Simulation summary

r²SCAN gives Li2Mg3 (space group R-3m) a formation energy from the elements of -0.04 eV atom⁻¹.

r2SCANh gives Be₁₆GeSi₁₅As₃₂ (space group I-4) a volume of 18.9 Å³/atom.